Computed values

SevenNet-l3i5 (machine-learned potential) predicts that a neutral vacant Pb site (VPb) (site 1 of 2) in orthorhombic CdPb2SSe2 in Imm2 (30-atom supercell, referenced to the pure elements) has a defect formation enthalpy ΔHf of 1.28 eV.
PET-OMat-S+D3(BJ) (machine-learned potential) predicts that a neutral S-on-Mo antisite (next to 3 S and 3 Se) in WMo2S3Se3 in P3m1 (36-atom cell, from the pure elements) has a defect formation enthalpy ΔHf of 5.22 eV.
PET-OMat-S (machine-learned potential) predicts that a neutral Mg vacancy (9-fold site) in Mg8Pd2Sn3 in Cmmm (26-atom cell, from the pure elements) has a defect formation enthalpy ΔHf of 0.59 eV.
r2SCAN+rVV10 gives neutral H in an interstitial position (H_i) in tetragonal AlTa5Si2 in I4/mcm (32-atom supercell, referenced to the pure elements) (remark: doubtful: it includes the strain energy of another functional's geometry) a defect formation enthalpy ΔHf of -0.51 eV.
GGA-PBEsol gives a neutral Sb interstitial (Sb_i) in trigonal SnAuSb in P3m1 (27-atom supercell, referenced to the pure elements) (remark: doubtful) a defect formation enthalpy ΔHf of 0.72 eV.
HSE gives neutral antisite In on the Al sublattice (InAl) (site 2 of 2) in trigonal Al2In3Sc3N8 in P3m1 (32-atom supercell, referenced to the pure elements) (remark: doubtful: it includes the strain energy of another functional's geometry) a defect formation enthalpy ΔHf of 3.20 eV.
LDA gives a neutral vacant Te site (VTe) (site 1 of 4) in monoclinic ZnHg6Se3Te4 in Cm (42-atom supercell, referenced to the pure elements) (remark: doubtful: it includes the strain energy of another functional's geometry) a defect formation enthalpy ΔHf of 2.16 eV.
HSE gives a neutral vacant P site (VP) (4-fold site) in orthorhombic K2P3 in Fmmm (phosphorus-rich, 30 atoms/cell) a defect formation enthalpy ΔHf of 1.12 eV.
PET-OMat-S (machine-learned potential) gives a neutral vacant Se site (VSe) in hexagonal ScYCSe in P63mc (32-atom supercell, referenced to the pure elements) a defect formation enthalpy ΔHf of 3.47 eV.
SG4 gives a neutral vacant Sn site (VSn) (site 4 of 5) in trigonal Sn5Ge10Si in P3m1 (48-atom supercell, referenced to the pure elements) (remark: doubtful: it includes the strain energy of another functional's geometry) a defect formation enthalpy ΔHf of 1.70 eV.
r²SCAN gives a neutral Pd vacancy (site 1 of 3) in Sc6Pd5In in C2/m (24-atom cell, from the pure elements) a defect formation enthalpy ΔHf of 2.24 eV.
HSE gives neutral antisite Ti on the Cu sublattice (TiCu) in tetragonal CuMoTi in P4/nmm (24-atom supercell, referenced to the pure elements) (remark: doubtful: it includes the strain energy of another functional's geometry) a defect formation enthalpy ΔHf of 1.78 eV.
LDA gives a neutral vacant Cu site (VCu) in rhombohedral Cu2Ag3 in R-3m (silver-rich, 35 atoms/cell) (remark: doubtful: it includes the strain energy of another functional's geometry) a defect formation enthalpy ΔHf of 1.80 eV.
HSE predicts that a neutral vacant Te site (VTe) in trigonal Cd2MgS2Te in P3m1 (24-atom supercell, referenced to the pure elements) (remark: doubtful: it includes the strain energy of another functional's geometry) has a defect formation enthalpy ΔHf of 2.10 eV.
BLYP predicts that a neutral Mg vacancy (site 3 of 5) in Mg15Mn in P-6m2 (48-atom cell, Mg-rich) (remark: doubtful: it includes the strain energy of another functional's geometry) has a defect formation enthalpy ΔHf of 0.42 eV.
GGA-PBEsol gives a neutral vacant Ir site (VIr) in monoclinic PdIrLa4Te2 in P2/m (32-atom supercell, referenced to the pure elements) a defect formation enthalpy ΔHf of 1.67 eV.
PET-MAD-S 1.6 (machine-learned potential) gives neutral antisite W on the Mo sublattice (WMo) (next to 6 Mo and 2 W) in tetragonal Mo8W in I4/mmm (tungsten-rich, 27 atoms/cell) a defect formation enthalpy ΔHf of 0.01 eV.
PET-OMat-S (machine-learned potential) predicts that a neutral vacant Hf site (VHf) (next to 3 C and 3 N) in trigonal Cr2Hf4CN5 in P-3m1 (48-atom supercell, referenced to the pure elements) has a defect formation enthalpy ΔHf of 4.42 eV.
HSE gives a neutral Se interstitial (Se_i) in rhombohedral Pb5Mg2S4Se3 in R3m (42-atom supercell, referenced to the pure elements) a defect formation enthalpy ΔHf of 1.50 eV.
r2SCAN+D3(BJ)+SOC gives neutral antisite P on the Ga sublattice (PGa) (site 2 of 4) in monoclinic AlGa4P3Sb2 in Cm (30-atom supercell, referenced to the pure elements) a defect formation enthalpy ΔHf of 2.25 eV.
r²SCAN predicts that a neutral vacant Pt site (VPt) in tetragonal AuPtCa2N in P4/mmm (30-atom supercell, referenced to the pure elements) has a defect formation enthalpy ΔHf of 1.95 eV.
SevenNet-l3i5 (machine-learned potential) predicts that neutral antisite S on the C sublattice (SC) in hexagonal InZr4C2S in P-6m2 (32-atom supercell, referenced to the pure elements) has a defect formation enthalpy ΔHf of -0.85 eV.
MACE-MPA-0 (machine-learned potential) gives a neutral vacant Sn site (VSn) (site 2 of 4) in trigonal Sn8Cu7Au in P-3m1 (48-atom supercell, referenced to the pure elements) a defect formation enthalpy ΔHf of 1.43 eV.
MACE-MPA-0 (machine-learned potential) predicts that a neutral Cu-on-Al antisite in CuAl2O4 in Fd-3m (28-atom cell, from the pure elements) has a defect formation enthalpy ΔHf of 6.37 eV.
GGA-PBEsol predicts that a neutral N interstitial in Mg6Pt5Au in P2/m (24-atom cell, from the pure elements) has a defect formation enthalpy ΔHf of 1.52 eV.
r2SCAN+D3(BJ) gives a neutral vacant Hf site (VHf) (site 1 of 2) in monoclinic Nb2Hf4C3N3 in P2/m (24-atom supercell, referenced to the pure elements) (remark: doubtful: it includes the strain energy of another functional's geometry) a defect formation enthalpy ΔHf of 5.25 eV.
optPBE-vdW predicts that neutral O in an interstitial position (O_i) in rhombohedral Sn3Se4 in R-3m (selenium-rich, 28 atoms/cell) (remark: doubtful: it includes the strain energy of another functional's geometry) has a defect formation enthalpy ΔHf of -0.36 eV.
GGA-PBEsol gives a neutral vacant Zn site (VZn) (next to 6 Hf, 1 In and 4 Zn) in orthorhombic InZn3Hf2 in Fmmm (36-atom supercell, referenced to the pure elements) a defect formation enthalpy ΔHf of 1.87 eV.
HSE gives a neutral vacant Cr site (VCr) (3-fold site) in tetragonal Cr5B2Ge in I4/mcm (32-atom supercell, referenced to the pure elements) (remark: doubtful: it includes the strain energy of another functional's geometry) a defect formation enthalpy ΔHf of 0.35 eV.
AM05 predicts that a neutral vacant Cl site (VCl) (6-fold site) in tetragonal CdCs3Cl5 in I4/mcm (36-atom supercell, referenced to the pure elements) (remark: doubtful: it includes the strain energy of another functional's geometry) has a defect formation enthalpy ΔHf of 3.32 eV.
GGA-PBEsol predicts that a neutral vacant Pt site (VPt) (site 1 of 3) in tetragonal NiPt4Ba2Ge3 in P-4m2 (30-atom supercell, referenced to the pure elements) has a defect formation enthalpy ΔHf of 1.39 eV.
OFR2 gives a neutral vacant Ga site (VGa) in trigonal GaRhMg in P31m (27-atom supercell, referenced to the pure elements) (remark: doubtful: it includes the strain energy of another functional's geometry) a defect formation enthalpy ΔHf of 2.02 eV.